Computed values

Q: What does RPBE//r²SCAN+rVV10 give for the reaction O-Ta(NMe2)4* + NH2 → O-Ta(NMe2)3(NMeCH2)* + NH3 (hydrogen abstraction by a radical; following O-H* + Ta(NMe2)5 → O-Ta(NMe2)4* + HNMe2; the grafted Ta is bonded to one O of the surface) on hydroxylated α-cristobalite SiO2(101) (single silanols, 4.9 OH/nm²) (A_cell = 1.63 nm²) (remark: not checked against measurements; no other adsorption site was searched)?
A: The initial-state adsorption energy ΔE_ads (negative if energetically favourable) is -0.03 eV.